Computed values

Y3PdPtAgIn3 [P-6, hexagonal] by r²SCAN => average volume per atom 22.1 A^3/atom
Th6RuSn2 [P-62m] by r²SCAN => nearest-neighbour Th–Ru distance 2.91 angstrom, nearest-neighbour Th–Sn distance 3.31 angstrom